r2SCAN predicts that a Si dangling bond back-bonded to two O atoms and one Si atom near the SiO2/Si0.75Ge0.25(110) interface (Si0.75Ge0.25 strained to Si) (1.4 Å into the amorphous SiO2 from interface 1) (remark: one site in one model; the same calculation in HSE06 missed its lab check) has a thermodynamic charge-state transition energy (+1/0) from the valence band top of Si0.75Ge0.25 of 0.05 eV. HISS gives a Si dangling bond (backed by one Ge, one O and one Si) with Sb in place of the Si near the interface of HfO2/SiO2 on Si0.75Ge0.25(001) strained to Si (0.6 Å into the Si0.75Ge0.25 from interface 1, the upper (001) face of Si0.75Ge0.25 against SiO2) (remark: one site in one model; one charge is only metastable; the same calculation in HSE06 missed its lab check) a thermodynamic charge-state transition energy (0/-1) from the valence band top of Si0.75Ge0.25 of 1.76 eV, a thermodynamic charge-state transition energy (0/-2) from the valence band top of Si0.75Ge0.25 of 1.61 eV and a thermodynamic charge-state transition energy (-1/-2) from the valence band top of Si0.75Ge0.25 of 1.47 eV. HISS gives interstitial H near the interface of pseudomorphic Si0.75Ge0.25 on Si(001) (6.8 Å into the Si from interface 1, bonded to 2 Si at charge +1, bonded to 1 Si at charge -1) (remark: one site in one model; the same calculation in HSE06 missed its lab check) a thermodynamic charge-state transition energy (+1/-1) from the valence band top of Si0.75Ge0.25 of 0.77 eV.